DFT results

Task: estimate the rVV10 result for the (112̄0) face of C₂Hf₂NZr (space group P3m1) (9.8 Å thick film) (remark: doubtful: it includes the strain energy of another functional's geometry).
Answer: surface formation energy 3.54 J m-2

Q: What does r2SCAN+SOC give for the (10-10) surface of SrAu2Cu (space group R-3m) (5.1 Å film) (remark: doubtful: it includes the strain energy of another functional's geometry)?
A: The surface formation energy is 0.95 J m-2.

Q: What does DFT-LDA give for the (11-20) surface of BeZn2SeTe2 (space group P3m1) (8.2 Å film) (remark: doubtful: it includes the strain energy of another functional's geometry)?
A: The surface formation energy is 0.54 J m-2.

Task: estimate the DFT (PBEsol) result for the (001) face of orthorhombic GdO₃Ti (10.7 Å thick film).
Answer: surface formation energy 1.36 J m-2

Q: What does DFT (PBEsol) give for the (11-20) surface of BaRh2Zn (space group R3m) (8.7 Å film)?
A: The surface formation energy is 1.27 J m-2.

Q: What does DFT-LDA give for the (010) face of In₂S₃ (space group P2₁/m) (13.6 Å thick film) (remark: doubtful: it includes the strain energy of another functional's geometry)?
A: The surface formation energy is 0.57 J m-2.

Q: What does SevenNet-0 (machine-learned potential) give for the (100) surface of YPtAu2 (space group I4/mmm) (6.1 Å film)?
A: The surface formation energy is 1.07 J m-2.

Q: What does hybrid DFT (HSE06) give for the (101̄0) face of Ga₃N₂P (space group P31m) (10.2 Å thick film)?
A: The surface formation energy is 0.53 J m-2.

Q: What does DFT (PBEsol) give for the (110) face of As₂CaHgSr (space group Cmc2₁) (12.7 Å thick film)?
A: The surface formation energy is 0.91 J m-2.

Task: estimate the DFT (PBEsol) result for the (010) face of AuBaSbTe₃ (space group P2₁/m) (11.1 Å thick film).
Answer: surface formation energy 0.41 J m-2

Task: estimate the rev-vdW-DF2 result for the (010) surface of TaPd2 (space group Immm) (9.6 Å film) (remark: doubtful: it includes the strain energy of another functional's geometry).
Answer: surface formation energy 2.76 J m-2

Q: What does PET-OMAD-S (machine-learned potential) give for the (100) face of IrLaPtSi₂ (space group P4/nmm) (4.2 Å thick film)?
A: The surface formation energy is 1.51 J m-2.

Q: What does optB88-vdW give for the (0001) face of CoRu₂ (space group P3̄m1) (12.6 Å thick film) (remark: doubtful: it includes the strain energy of another functional's geometry)?
A: The surface formation energy is 2.64 J m-2.

Q: What does MACE-MPA-0 (machine-learned potential) give for the (110) surface of PdNi2Sn4 (space group C2/m) (3.9 Å film)?
A: The surface formation energy is 0.86 J m-2.

Q: What does hybrid DFT (HSE06) give for the (100) face of AlZnZr₂ (space group I4/mmm) (10.7 Å thick film) (remark: doubtful: it includes the strain energy of another functional's geometry)?
A: The surface formation energy is 1.69 J m-2.

Q: What does MS-PBEl give for the (101) face of CaO₂Y₂ (space group I4/mmm) (11.3 Å thick film) (remark: doubtful: it includes the strain energy of another functional's geometry)?
A: The surface formation energy is 0.69 J m-2.

Q: What does HSEsol give for the (100) face of AuBa₂ (space group I4/mcm) (3.9 Å thick film) (remark: doubtful: it includes the strain energy of another functional's geometry)?
A: The surface formation energy is 0.42 J m-2.

Task: estimate the DFT (r2SCAN) result for the (100) face of Ga₂NTa₄ (space group Pbam) (10.8 Å thick film).
Answer: surface formation energy 2.81 J m-2

Q: What does vdW-DF give for the (001) face of Ag₄Cu (space group C2/c) (9.2 Å thick film) (remark: doubtful: it includes the strain energy of another functional's geometry)?
A: The surface formation energy is 0.82 J m-2.

Q: What does r2SCAN+D3(BJ) give for the (010) surface of Cu2ZnSiS3Se (space group Cm) (14.8 Å film) (remark: doubtful: it includes the strain energy of another functional's geometry)?
A: The surface formation energy is 0.79 J m-2.

Task: estimate the vdW-DF-cx result for the (11-20) surface of La2SbSe (space group R-3m) (8.9 Å film) (remark: doubtful: it includes the strain energy of another functional's geometry).
Answer: surface formation energy 1.13 J m-2

Task: estimate the r2SCAN+D3(BJ)+SOC result for the (010) face of Hg₃Se₄Sn (space group Pmn2₁) (15.0 Å thick film) (remark: doubtful: it includes the strain energy of another functional's geometry).
Answer: surface formation energy 0.17 J m-2

Q: What does PET-OMAD-S (machine-learned potential) give for the (100) face of Ge₂LaPdZn (space group I4̄m2) (6.3 Å thick film) (remark: doubtful: the cell's symmetry or starting geometry may have kept it from a lower structure)?
A: The surface formation energy is 1.11 J m-2.

Q: What does MACE-MPA-0 (machine-learned potential) give for the (100) surface of PtAl3 (space group Pnma) (13.7 Å film)?
A: The surface formation energy is 1.44 J m-2.

Task: estimate the DFT (PBEsol) result for the (111) face of Br₆K₂V (space group Fm3̄m) (11.7 Å thick film).
Answer: surface formation energy 0.07 J m-2

Q: What does N12 give for the (110) face of SSb₂W (space group C2/m) (6.3 Å thick film) (remark: doubtful: it includes the strain energy of another functional's geometry)?
A: The surface formation energy is 0.87 J m-2.

Q: What does HSE12s give for the (110) face of AgCoZr₄ (space group P4/mmm) (9.0 Å thick film) (remark: doubtful: it includes the strain energy of another functional's geometry)?
A: The surface formation energy is 1.95 J m-2.

Task: estimate the DFT-LDA result for the (100) face of Al₂As₃B (space group I4̄m2) (3.8 Å thick film) (remark: doubtful: it includes the strain energy of another functional's geometry).
Answer: surface formation energy 0.74 J m-2

Task: estimate the hybrid DFT (HSE06) result for the (112̄0) face of ScTe (space group P6₃/mmc) (6.1 Å thick film) (remark: doubtful: it includes the strain energy of another functional's geometry).
Answer: surface formation energy 0.68 J m-2

Q: What does DFT (r2SCAN) give for the (100) face of HfNiRuSi₂ (space group I4̄m2) (5.7 Å thick film)?
A: The surface formation energy is 2.46 J m-2.

Task: estimate the r2SCAN+SOC result for the (100) surface of Zr3N2 (space group Immm) (9.8 Å film).
Answer: surface formation energy 2.63 J m-2

Q: What does PET-OMat-S+D3(BJ) (machine-learned potential) give for the (100) surface of K2MgSnTe4 (space group I-42m) (12.8 Å film)?
A: The surface formation energy is 0.33 J m-2.